When surface decomposition of CH<sub>2</sub>CH<sub>2</sub>N(CH<sub>2</sub>)CH<sub>2</sub>* to CH<sub>2</sub>CHN(CH<sub>2</sub>)CH<sub>2</sub>* + H* on the Al termination of Ni<sub>2</sub>Al<sub>3</sub>(10-11) is calculated with harmonic transition-state theory on RPBE//rev-vdW-DF2, the log10 of the forward rate constant in s⁻¹ (200 °C) is 4.0, the log10 of the forward rate constant in s⁻¹ (300 °C) is 5.6, the log10 of the forward rate constant in s⁻¹ (400 °C) is 6.8 and the log10 of the backward rate constant in s⁻¹ (300 °C, per site at unit coverages) is 4.5.